{"formula": "CdS1−xTex (x = 0.375)–CdS1−xSex (x = 0.4375) heterointerface on a (001) ZnTe substrate", "xc": "HSE06+SOC", "E_c(CdS0.5625Se0.4375) - E_c(CdS0.625Te0.375) [eV]": -0.148, "E_v(CdS0.625Te0.375) - E_v(CdS0.5625Se0.4375) [eV]": 0.515, "theoretical band gap of CdS0.625Te0.375 [eV]": 1.284, "theoretical band gap of CdS0.5625Se0.4375 [eV]": 1.652}
{"formula": "Cu2HgSiSe4(110) grown on TbAsO4(110)", "xc": "r²SCAN+rVV10", "work per unit area to separate the interface into two free surfaces [J/m^2]": 0.45, "minimum interfacial distance [Å]": 2.12, "interface dipole potential step ΔV [eV]": -0.46}
{"formula": "Ru2Si contact to Si(111), with interfacial Au", "xc": "r²SCAN", "areal energy density of the interface [J/m^2]": 0.21}
{"formula": "WB2 contact to GaN(10-10)", "xc": "r²SCAN", "areal energy density of the interface [J/m^2]": 1.95}
{"formula": "Dy on 6H-SiC(0001)", "xc": "r²SCAN", "areal energy density of the interface [J/m^2]": 0.59}
{"formula": "ScPt3 contact to BP(001)", "xc": "r²SCAN", "areal energy density of the interface [J/m^2]": 1.16}
{"formula": "substitutional As on the Si site at the MoSi2(110)/Si(111) interface", "case": "1.95×10¹⁴ per cm²", "xc": "HSE06", "remark": "an idealized interface; the same calculation in r2SCAN failed its lab check", "ΔSBH for electrons (doped − undoped) [eV]": -0.21}
{"formula": "NbSi2(10-11) grown on LaN(100)", "xc": "r²SCAN+rVV10", "minimum interfacial distance [Å]": 1.71, "interface dipole potential step ΔV [eV]": 2.38}